intermetallic SrAu10Al2 (space group P-1), point defect Pd_Au (next to 2 Al, 7 Au and 1 Sr), substituted fraction x = 1/20 | DFT-PBEsol | average DOS within approximately ±0.4 eV of the Fermi level: 0.272 states/eV per atom
intermetallic YSc2Rh3 (space group P4/mmm), point defect Rh_Y[0], 24 atoms/cell | hybrid DFT (HSE06) | average DOS within approximately ±0.4 eV of the Fermi level: 0.361 states/eV per atom
intermetallic Mg9LaY2 (space group R-3m), point defect Ba_La, substituted fraction x = 1/4 | mBEEF | average DOS within approximately ±0.4 eV of the Fermi level: 0.793 states/eV per atom
Nb4AlGeC2 (space group P-6m2), point defect Bi_Ge, dopant: Bi, 25% | HISS | average DOS within approximately ±0.4 eV of the Fermi level: 0.302 states/eV per atom
Ca2Ni3ZnSi4 (space group P-4m2) | DFT-PBEsol | average DOS within approximately ±0.4 eV of the Fermi level: 0.441 states/eV per atom
intermetallic V3Ir (space group Fm-3m), point defect v_V[0] (next to 8 V), 32 atoms/cell | r2SCAN+SOC | average DOS within approximately ±0.4 eV of the Fermi level: 0.711 states/eV per atom
La2CoIr3 (space group R-3m) | r2SCAN+rVV10 | average DOS within approximately ±0.4 eV of the Fermi level: 0.877 states/eV per atom
CsCu4S3 (cesium copper sulfide) (space group P4/mmm), point defect O_i[0], 32 atoms/cell | DFT (r2SCAN) | average DOS within approximately ±0.4 eV of the Fermi level: 0.482 states/eV per atom
Zr5Te6 (zirconium telluride) (space group P-3m1), point defect Lu_Zr (site 1 of 4), substituted fraction x = 1/15 | DFT-PBEsol | average DOS within approximately ±0.4 eV of the Fermi level: 0.604 states/eV per atom
Sc5Pd4Ge6 (scandium palladium germanide) (space group C2/m), point defect V_Pd[0], 30 atoms/cell | DFT (r2SCAN) | average DOS within approximately ±0.4 eV of the Fermi level: 0.324 states/eV per atom
TaW5Mo6 (space group Immm), neutral W vacancy (site 1 of 3), 24-atom cell | OFR2 | average DOS within approximately ±0.4 eV of the Fermi level: 0.621 states/eV per atom
Ge7C (space group Pmm2), Mn substituting for Ge (site 1 of 5), 1 in 56 | DFT (LDA) | average DOS within approximately ±0.4 eV of the Fermi level: 0.100 states/eV per atom | spin polarization near the Fermi level: 13.71 % | total spin magnetic moment of the cell: 3.401 μ_B | maximum site-projected spin moment: 3.823 μ_B
ScPd5Te (scandium palladium telluride) (space group P4/mmm) | DFT (r2SCAN) | average DOS within approximately ±0.4 eV of the Fermi level: 0.356 states/eV per atom
Nb2Te (space group P4/nmm), I substituting for Te, 1 in 8 | rVV10 | average DOS within approximately ±0.4 eV of the Fermi level: 0.739 states/eV per atom
intermetallic V2Pd9Bi (space group P4/mmm) | DFT (r2SCAN) (remark: doubtful) | average DOS within approximately ±0.4 eV of the Fermi level: 0.735 states/eV per atom | spin polarization near the Fermi level: 44.35 %
intermetallic Mg5YPt (space group Cmcm), point defect Ni_Pt, substituted fraction x = 1/6 | SOGGA11 | average DOS within approximately ±0.4 eV of the Fermi level: 0.490 states/eV per atom